{"formula": "decomposition of surface-bound HCHO to surface-bound HCO and hydrogen adatom on Mo(110)", "xc": "harmonic transition-state theory on rev-vdW-DF2", "remark": "this method missed its lab check on barriers", "log10 of the forward rate constant in s⁻¹ (200 °C)": 9.9, "log10 of the forward rate constant in s⁻¹ (300 °C)": 10.5, "log10 of the forward rate constant in s⁻¹ (400 °C)": 10.9, "log10 of the backward rate constant in s⁻¹ (300 °C, per site at unit coverages)": 5.5, "log10 of the reaction probability per collision from the gas (300 °C)": 0.0}
{"formula": "decomposition of surface-bound CHCHCHC to surface-bound CCHCHC and hydrogen adatom on Ru(101̄1)", "xc": "harmonic transition-state theory on RPBE//rev-vdW-DF2", "log10 of the forward rate constant in s⁻¹ (200 °C)": 9.7, "log10 of the forward rate constant in s⁻¹ (300 °C)": 10.3, "log10 of the forward rate constant in s⁻¹ (400 °C)": 10.8, "log10 of the backward rate constant in s⁻¹ (300 °C, per site at unit coverages)": 6.2}